Crystal & System & Method & Remark & Result \\
\hline
α-cristobalite SiO$_2$(101) slab bearing 4.9 single silanols (≡Si-OH) per square nanometer of surface & band of the Si-O stretch of OH bonded to Si (mixed with the motion of the slab's own bonds; the higher in wavenumber of 2 such; one mode per cell) at the reacting site before the step O-HfCl3* + H2O → O-HfCl2(OH)* + HCl (earlier: HfCl4 binds at O-H and loses Cl as HCl), slab model with a cell area of 1.6 nm² & rev-vdW-DF2 & not checked against measurements & out-of-plane IR intensity per cell 1.5 km/mol \\
amorphous InGaZnO$_4$ with a surface OH density of 6.9 nm⁻² & band of the O-H stretch of weakly hydrogen-bonded OH bonded to Ga and In (one mode per cell) at the reacting site after the step O-H* + SiH3(NiPr2) → O-SiH3* + HNiPr2, slab model with a cell area of 1.2 nm² & rev-vdW-DF2 & not checked against measurements; one small patch, and a learned potential made the glass; the product may have lower forms & out-of-plane IR intensity per cell 49 km/mol \\
clean (111) surface of iridium & band of the bend of SiH bonded to Cl and two Ir (the lower in wavenumber of 2 such; one mode per cell) at the reacting site before the step SiH2Cl* → SiH2* + Cl* (earlier: SiH2Cl2 dissociates at its bond to Cl), slab model with a cell area of 1.0 nm² & PBEsol & not checked against measurements; one H had left the Si atom beforehand, which the equation doesn't show & out-of-plane IR intensity per cell 1.6 km/mol \\
AlN(10-10) fully covered with Al–OH and N–H groups (one adsorbate per top-layer Al or N) & band of the symmetric Si-C stretch of CH3 bonded to Si (one mode per cell) at the reacting site after the step O-H* + SiMe3(NMe2) → O-SiMe3* + HNMe2, slab model with a cell area of 0.9 nm² & PBEsol & not checked against measurements; the product may have lower forms; rough, from few k-points & in-plane IR intensity per cell (x + y) 24 km/mol \\
hydroxylated m-HfO$_2$(001) with 7.6 bridging OH/nm² & band of the antisymmetric Hf-O stretch of O bonded to three Hf (mixed with the skeletal bend at Hf bonded to Cl and four O; Hf-O stretch of O bonded to two Hf; the 2nd highest in wavenumber of 3 such; one mode per cell) at the reacting site after the step O-H* + (O)2HfCl2* → (O)3HfCl* + HCl (earlier: HfCl4 binds at O-H and loses Cl as HCl, then the grafted group loses Cl as HCl to another O-H; one surface proton had also moved), slab model with a cell area of 1.1 nm² & PBEsol & not checked against measurements; the product may have lower forms; less sure, as it couples to atoms that were held & out-of-plane IR intensity per cell 10 km/mol \\
(0001)-oriented α-Al$_2$O$_3$ with a hydroxylated surface (15.3 bridging OH sites/nm²) & band of the umbrella of CH3 bonded to Si (3 modes per cell) at the reacting site before the step O-SiMe3* + AlMe3 → O-AlMe2* + SiMe4 (earlier: SiMe3(NMe2) binds at O-H and loses NMe2 as HNMe2), slab model with a cell area of 1.4 nm² & rev-vdW-DF2 & not checked against measurements & out-of-plane IR intensity per cell 28 km/mol \\
GaN(10-10) fully covered with Ga–NH$_2$ and N–H groups (one adsorbate per top-layer Ga or N) & band of the wag of NH2 bonded to Ga (one mode per cell) at the reacting site after the step N-H* + SiMe3(NMe2) → N-SiMe3* + HNMe2, slab model with a cell area of 1.0 nm² & rev-vdW-DF2 & not checked against measurements; the product may have lower forms & out-of-plane IR intensity per cell 0.2 km/mol \\
β-Si3N4(0001) with 6.0 NH2 and 6.0 NH per nm² & band of the wag of NH2 bonded to Hf and Si (the 3rd highest in wavenumber of 3 such; one mode per cell) at the reacting site after the step N-HfCl3* + N2H4 → N-HfCl2(NHNH2)* + HCl (earlier: HfCl4 binds at N-H and loses Cl as HCl), 1.5 nm² cell & PBEsol & not checked against measurements; the product may have lower forms; less sure, as it couples to atoms that were held & out-of-plane IR intensity per cell 6.4 km/mol \\
H/Si(001)-(2×1) (fully covered apart from the reacting sites) & band of the C-H stretch of CH bonded to C and Si (2 modes per cell) at the reacting site after the step C2H2(g) → C2H2* (at the two atoms of one dimer (bare Si and bare Si)), slab model with a cell area of 2.4 nm² & rev-vdW-DF2 & not checked against measurements; the product may have lower forms & out-of-plane IR intensity per cell 15 km/mol \\
otherwise hydrogen-terminated Ge(110) surface & band of the rock of SiH3 bonded to Ge (2 modes per cell) at the reacting site before the step SiH3* → SiH* + H2(g) (at two bonded surface atoms (Ge-SiH3 and Ge-H)), slab model with a cell area of 1.4 nm² & rev-vdW-DF2 & not checked against measurements & out-of-plane IR intensity per cell 1.8 km/mol \\
clean (0001) surface of ruthenium & band of the antisymmetric In-C stretch of CH3 bonded to In (one mode per cell) at the reacting site after the step InMe3 → InMe2* + Me*, slab model with a cell area of 1.0 nm² & rev-vdW-DF2 & not checked against measurements; the product may have lower forms & out-of-plane IR intensity per cell 0.0 km/mol \\
clean (111) surface of silver & band of the antisymmetric Ag-N stretch of N bonded to two Ag and two C (mixed with the torsion of CH3 bonded to N; skeletal bend at N bonded to two Ag and two C; one mode per cell) at the reacting site after the step SiMe3(NMe2) → SiMe3* + NMe2*, slab model with a cell area of 1.2 nm² & r²SCAN+rVV10 & not checked against measurements; the product may have lower forms & out-of-plane IR intensity per cell 0.0 km/mol \\